We ran r2SCAN+D3(BJ) on a 2D sheet of TiMoSe4 [Cm, No. 8] (2 layers thick) and found that its density of states within about 0.2 eV of the Fermi level is 0.527 states/eV per atom.
When CoNiCu2 [R-3m] is calculated with TM, the net moment is 0.48 μB per atom.
We ran r2SCAN meta-GGA on Na5GaGe2 [P21/m, No. 11] and found that its lattice constant a is 5.585 Å, its lattice constant b is 9.228 Å, its lattice constant c is 8.240 Å, its density is 2.605 g/cm³, its mean distance to the nearest neighbour is 2.785 Å and its β of the conventional cell is 98.00 °.
We ran MACE-MPA-0 (machine-learned potential) on CaYAgTe3 [Cmcm, No. 63] and found that its elastic Debye temperature is 176.0 K.